Simulation summary

trimethylsilylated α-cristobalite SiO2(101) with 2.4 OSiMe3 and 2.4 OH per nm², etch step (*O)Si(CH3)3 + HF(g) → (*O)SiF(CH3)2 + CH4(g) (HF replacing CH3), 1.63 nm² cell | ωB97M-V//r2SCAN+rVV10 with a CCSD(T) cluster correction (remark: not checked against measurements; a better way to the gas may need less) | product desorption energy 0.18 eV
amorphous InGaZnO4 of low density (5.24 g/cm³), Ga atom (neighbours O at 1.86, 1.88 and 1.88 Å; H at 1.57 Å; nearest metal Zn at 2.94 Å; 1.57 Å from the defect) at an O vacancy holding one H (charge -1; as H on metal; the missing O was bonded to 2 Ga and 2 Zn; nearest metals Ga at 1.8 Å, Zn at 2.5 Å, Ga at 2.9 Å, In at 3.3 Å and Zn at 3.5 Å) | HSE06 on r2SCAN geometries (remark: such values missed their lab check; a learned potential made the glass; it may ionize in a larger cell; metals trap two of the electrons, and in HSE06 such forms are almost never as stable as charge +1; includes a lasting rearrangement of the glass; the sign means little, as η is near 1) | ⁷¹Ga quadrupole coupling constant (C_Q) -19.1 MHz | EFG asymmetry parameter η 0.92
monoclinic HfO2 (P21/c), C on O's site next to Y on Hf's site, charge 0, at a 3-fold site of O, C1 symmetry, atom: the defect's C, with 1 O, 2 Hf and 1 Y as neighbours | DFT (r2SCAN) | largest principal self-force constant with all other atoms frozen 27.9 eV/Å² | intermediate principal value of the onsite force-constant tensor Φ_ii (all other atoms clamped) 14.3 eV/Å² | lowest eigenvalue of the single-atom Hessian (all other atoms frozen) 6.09 eV/Å²
BH3/(2×2)-O/Ru(0001) with a quarter monolayer of hcp-site O, coverage 0.99 per nm², intact | rev-vdW-DF2 (remark: not checked against measurements; at best metastable, as a reacted form is lower in r2SCAN+rVV10) | E_ad referenced to 0.5 B2H6 -1.18 eV